Simulation summary

[r2SCAN+SOC] WTi2Ge2 in P4/mbm, no. 127, neutral interstitial hydrogen, 30-atom supercell: density of electronic states g(E) within roughly 0.4 eV on either side of the Fermi level = 0.411 states/eV per atom
[PBEsol] SrMo6S8 in R-3, Se substituting for S (3-fold site), 1 in 16: density of electronic states g(E) within roughly 0.4 eV on either side of the Fermi level = 0.539 states/eV per atom
[r2SCAN] LaAg3Al in I4mm: density of electronic states g(E) within roughly 0.4 eV on either side of the Fermi level = 0.688 states/eV per atom
[HSE06] RuTiSr2O6 in Fm-3m, no. 225, neutral vacant strontium site, 40-atom supercell: density of electronic states g(E) within roughly 0.4 eV on either side of the Fermi level = 0.111 states/eV per atom, spin polarization P close to the Fermi level = -100 %, net spin magnetisation per cell = 10 μ_B, maximum spin magnetic moment on a single atom = 1.562 μ_B
[r2SCAN-L] IrNb in Pmma, no. 51 (remark: doubtful: the average over energy may be far from the value at the Fermi level itself, and can even change the other way): density of electronic states g(E) within roughly 0.4 eV on either side of the Fermi level = 0.863 states/eV per atom
[HSEsol] RhSr3N3 in P63/m, no. 176, neutral vacant rhodium site, 28-atom supercell: density of electronic states g(E) within roughly 0.4 eV on either side of the Fermi level = 0.500 states/eV per atom
[r2SCAN+rVV10] Al8C3N4 in R-3m, Cu substituting for Al (next to 1 C and 3 N), 1 in 24: density of electronic states g(E) within roughly 0.4 eV on either side of the Fermi level = 0.163 states/eV per atom, spin polarization P close to the Fermi level = -23.61 %, net spin magnetisation per cell = 1.505 μ_B, maximum spin magnetic moment on a single atom = 0.470 μ_B
[optPBE-vdW] hexagonal close-packed titanium, substitutional iridium atom, 1 of 36 replaced: density of electronic states g(E) within roughly 0.4 eV on either side of the Fermi level = 1.383 states/eV per atom
[HSE06] AlNb6HfC4 in P-6m2, no. 187, neutral hafnium-on-niobium antisite defect (site 2 of 3), 48-atom supercell: density of electronic states g(E) within roughly 0.4 eV on either side of the Fermi level = 0.343 states/eV per atom
[r2SCAN+D3(BJ)] Mg5Zn in R32, neutral Mg-on-Zn antisite, 48-atom cell (remark: doubtful): density of electronic states g(E) within roughly 0.4 eV on either side of the Fermi level = 0.301 states/eV per atom
[PBEsol] Pd4Pt6Si5 in C2, no. 5, substitutional cobalt on the platinum site (site 5 of 6), 1 of 12 replaced: density of electronic states g(E) within roughly 0.4 eV on either side of the Fermi level = 0.353 states/eV per atom
[HSE06] AlBa4 in I4/m, no. 87: density of electronic states g(E) within roughly 0.4 eV on either side of the Fermi level = 0.861 states/eV per atom
[r2SCAN+SOC] TiZr5C6 in C2/m, no. 12: density of electronic states g(E) within roughly 0.4 eV on either side of the Fermi level = 0.138 states/eV per atom
[PBEsol] Mn3Ir3Co3Pb2Si in Imm2: density of electronic states g(E) within roughly 0.4 eV on either side of the Fermi level = 0.525 states/eV per atom, spin polarization P close to the Fermi level = 17.09 %, Voigt–Reuss–Hill shear modulus = 50.75 GPa, Young's modulus (Voigt–Reuss–Hill average) = 140.1 GPa, largest normal-mode wavenumber at the simulation cell's Brillouin-zone center = 344.6 cm-1, maximum spin magnetic moment on a single atom = 3.484 μ_B
[PBEsol] Sc5Fe2Cu in Fmmm, neutral Sc-on-Cu antisite, 32-atom cell: density of electronic states g(E) within roughly 0.4 eV on either side of the Fermi level = 1.223 states/eV per atom, spin polarization P close to the Fermi level = -4.10 %, net spin magnetisation per cell = 0.979 μ_B, maximum spin magnetic moment on a single atom = 0.320 μ_B
[PBEsol] La2Ir2Pt4Zn in C2/m: density of electronic states g(E) within roughly 0.4 eV on either side of the Fermi level = 0.783 states/eV per atom, formation energy referenced to the P-3m1 phases of La2Pt6Zn and La2Ir6Zn = 58.12 meV per atom